NiO, two-dimensional crystal by DFT-LDA => lattice constant a 3.638 Å, mean distance to the nearest neighbour 1.850 Å, height between the outermost atoms 0.672 Å
HgN2Ti2 (P4mm) by DFT (PBE) => lattice constant a 3.905 Å, density 6.248 g/cm³, mean distance to the nearest neighbour 2.108 Å
PbSnTe3 (R3m) by rev-vdW-DF2 => lattice constant a 4.334 Å, lattice constant c 30.21 Å, density 7.183 g/cm³, mean distance to the nearest neighbour 3.059 Å
SSeW, two-dimensional crystal by DFT (PBEsol) => lattice constant a 3.207 Å, mean distance to the nearest neighbour 2.443 Å, height between the outermost atoms 3.243 Å, shortest distance from S to its first shell of neighbours 2.405 Å, longest distance from S to its first shell of neighbours 2.405 Å
AgIn (Pm), +0.8% (001) biaxial strain by DFT (r2SCAN) => lattice constant a 5.518 Å, lattice constant b 4.734 Å, lattice constant c 8.333 Å, density 8.784 g/cm³, mean distance to the nearest neighbour 2.896 Å, shortest distance from In to its first shell of neighbours 2.875 Å
Ge2SeSn2Te3 (Pm), +1% (001) biaxial strain by r²SCAN+rVV10 (remark: doubtful: two programs disagree under rev-vdW-DF2) => lattice constant a 4.734 Å
ZrTiSi2 (P21/m), +1% biaxial strain in the (100) plane by DFT (PBEsol) => lattice constant a 5.110 Å, lattice constant b 3.731 Å, lattice constant c 6.801 Å, density 5.003 g/cm³, mean distance to the nearest neighbour 2.539 Å, shortest distance from Zr to its first shell of neighbours 2.654 Å
Co6TaW (P4/mmm) by DFT (r2SCAN) => lattice constant a 3.581 Å, lattice constant c 7.162 Å, density 12.99 g/cm³, mean distance to the nearest neighbour 2.510 Å, shortest distance from W to its first shell of neighbours 2.502 Å, longest distance from W to its first shell of neighbours 2.532 Å
Ge4SeSnTe4 (Cm), +1% (010) biaxial strain by DFT (r2SCAN) => lattice constant a 7.871 Å, lattice constant b 4.181 Å, lattice constant c 17.46 Å, density 5.807 g/cm³, mean distance to the nearest neighbour 2.776 Å, shortest distance from Te to its first shell of neighbours 2.808 Å
NaFeAlF6 (Imma) by PBE+U => lattice constant a 6.938 Å, lattice constant b 7.188 Å, lattice constant c 10.20 Å
MoS2Se2W (P3m1), -3.6% (0001) biaxial strain by PBE+D3(BJ) => lattice constant a 3.099 Å, lattice constant c 25.17 Å, density 7.962 g/cm³, mean distance to the nearest neighbour 2.438 Å, shortest distance from Mo to its first shell of neighbours 2.381 Å, longest distance from Mo to its first shell of neighbours 2.506 Å
LiBiWO6 (Imma) by DFT (r2SCAN) => lattice constant a 7.356 Å, lattice constant b 7.397 Å, lattice constant c 10.48 Å, density 5.776 g/cm³, mean distance to the nearest neighbour 2.004 Å
AlNbO4 (Pbcn) by DFT (r2SCAN) => lattice constant a 4.478 Å, lattice constant b 11.30 Å, lattice constant c 4.760 Å, density 5.072 g/cm³, mean distance to the nearest neighbour 1.883 Å, shortest distance from Nb to its first shell of neighbours 1.910 Å
Bi2SeTe2, two-dimensional crystal by DFT-LDA => lattice constant a 4.218 Å, mean distance to the nearest neighbour 3.009 Å, height between the outermost atoms 7.157 Å, shortest distance from Se to its first shell of neighbours 3.044 Å, longest distance from Se to its first shell of neighbours 3.044 Å
LaO8Si2Ta (I-4m2) by DFT (PBE) => lattice constant a 6.932 Å, lattice constant c 6.031 Å, density 5.776 g/cm³, mean distance to the nearest neighbour 1.755 Å
cubic HfO3Sr (Pm-3m), at 6 GPa by DFT (PBE) => lattice constant a 4.092 Å, density 7.614 g/cm³, mean distance to the nearest neighbour 2.215 Å, shortest distance from Hf to its first shell of neighbours 2.046 Å, longest distance from Hf to its first shell of neighbours 2.046 Å, change in volume -3.356 %; vs experiment: HfO3Sr (E2_1 (perovskite type), Pm-3m) at ambient pressure: a = 4.08 Å (listed as cubic, diffraction); HfO3Sr (perovskite) at ambient pressure: density = 7.74 g/cm³ (from unit-cell volume)